With r2SCAN+rVV10, we obtain for the band of the rock of CH3 bonded to N (mixed with the skeletal bend at N bonded to two C and two La; the 4th highest in wavenumber of 4 such; one mode per cell) at the reacting site after the step SiMe3(NMe2) → SiMe3* + NMe2* on bare (0001) surface of hexagonal La$_{2}$O$_{3}$ (simulation cell of 1.2 nm²) (remark: the product may have lower forms) a contribution of the assigned motion to the band of 39 %.
Calculations on the band of the bend of CH bonded to two C (mixed with the bend of CH bonded to two C and Ru; one mode per cell) at the reacting site before the step C5H5* + H* → CpH (earlier: CpH dissociates at a bond to H) on bare Ru(0001) (1.0 nm² cell) with r2SCAN+rVV10 yield a contribution of the assigned motion to the band of 57 %.
Calculations on the band of the bend of NH bonded to two Si (mixed with the antisymmetric Si-N stretch of NH bonded to two Si; the 2nd highest in wavenumber of 3 such; 3 modes per cell) on a-Si$_{3}$N$_{4}$ with NH$_{2}$ and NH surface densities of 4.3 and 4.3 nm⁻² (simulation cell of 1.2 nm²) with r2SCAN+rVV10 (remark: one small patch, and a learned potential made the glass) yield a contribution of the assigned motion to the band of 80 %.
Calculations on the band of the symmetric Si-C stretch of CH3 bonded to Si (mixed with the symmetric Si-O stretch of O bonded to two Si; one mode per cell) at the reacting site before the step O-SiMe3* + SiH2(NEt2)2 → O-SiH2(NEt2)* + SiMe3(NEt2) (earlier: SiMe3(NMe2) binds at O-H and loses NMe2 as HNMe2) on alpha-cristobalite SiO$_{2}$ (101) surface carrying 4.9 × 10¹⁴ single silanols/cm² (simulation cell of 1.6 nm²) with r2SCAN+rVV10 (remark: less sure, as it couples to atoms that were held) yield a contribution of the assigned motion to the band of 72 %.
With r2SCAN+rVV10, we obtain for the band of the skeletal bend at CH bonded to two C (the lower in wavenumber of 2 such; one mode per cell) at the reacting site after the step Si-H* + CoCp2 → Si-C5H5* + CoH(C5H5) on Si(100)-(2×1):H with one H bonded to each Si of every dimer (simulation cell of 1.2 nm²) (remark: the product may have lower forms) a contribution of the assigned motion to the band of 77 %.
Calculations on the band of the Zr-O stretch of OH bonded to Hf and Zr (one mode per cell) at the reacting site after the step O-HfCl3* + H2O → O-HfCl2(OH)* + HCl (earlier: HfCl4 binds at O-H and loses Cl as HCl) on hydroxylated m-ZrO$_{2}$(-111) with 4.5 bridging OH/nm² (simulation cell of 1.3 nm²) with r2SCAN+rVV10 (remark: the product may have lower forms; less sure, as it couples to atoms that were held) yield a contribution of the assigned motion to the band of 68 %.
With r2SCAN+rVV10, we obtain for the band of the umbrella of CH3 bonded to N (3 modes per cell) at the reacting site after the step SiMe2(NMe2)2 → SiMe2(NMe2)* + NMe2* on clean alpha-Al$_{2}$O$_{3}$ (0001) (simulation cell of 1.4 nm²) (remark: other bonds also changed, which the equation doesn't show; the product may have lower forms) a contribution of the assigned motion to the band of 76 %.
With r2SCAN+rVV10, we obtain for the band of the rock of CH3 bonded to C (the 3rd highest in wavenumber of 3 such; 4 modes per cell) at the reacting site after the step ZnEt2 → ZnEt* + Et* on pristine Ir(111) slab (simulation cell of 1.0 nm²) (remark: noisy force constants; the product may have lower forms) a contribution of the assigned motion to the band of 55 %.
Calculations on the band of the antisymmetric Al-N stretch of NH bonded to three Al (2 modes per cell) at the reacting site after the step N-H* + N-Hf(NH2)3* → (N)2Hf(NH2)2* + NH3 (earlier: HfCl4 binds at N-H and loses Cl as HCl, then NH3 replaces the grafted group's Cl with NH2, releasing HCl (three times)) on AlN(10-10) slab with a single H adsorbed on every top-layer N and a single NH$_{2}$ on every top-layer Al (simulation cell of 0.9 nm²) with r2SCAN+rVV10 (remark: the product may have lower forms; less sure, as it couples to atoms that were held) yield a contribution of the assigned motion to the band of 72 %.
Calculations on the band of the symmetric stretch of H bonded to Mo and Si (mixed with the antisymmetric stretch of H bonded to Mo and Si; 2 modes per cell) at the reacting site before the step SiH2Cl* → SiH2* + Cl* (earlier: SiH2Cl2 dissociates at its bond to Cl) on bare Mo(110) (1.1 nm² cell) with r2SCAN+rVV10 yield a contribution of the assigned motion to the band of 71 %.
With r2SCAN+rVV10, we obtain for the band of the bend of CH bonded to two C and Ru (mixed with the C-C stretch of CH bonded to two C and Ru; the 3rd highest in wavenumber of 4 such; 3 modes per cell) at the reacting site after the step O-H* + Ru(EtCp)(dmpd) → O-Ru(EtCp)* + Hdmpd (dmpd = 2,4-dimethylpentadienyl) on hydroxylated monoclinic HfO$_{2}$(-111) with terminal and bridging OH densities of 2.3 and 2.3 nm⁻² respectively (simulation cell of 1.3 nm²) (remark: the product may have lower forms) a contribution of the assigned motion to the band of 62 %.
With r2SCAN+rVV10, we obtain for the band of the bend of OH bonded to Ga and In (mixed with the bend of OH bonded to two Zn; the lower in wavenumber of 2 such; one mode per cell) at the reacting site before the step O-H* + HfCl4 → O-HfCl3* + HCl on amorphous InGaZnO$_{4}$ with 6.9 OH/nm² (simulation cell of 1.2 nm²) (remark: one small patch, and a learned potential made the glass) a contribution of the assigned motion to the band of 79 %.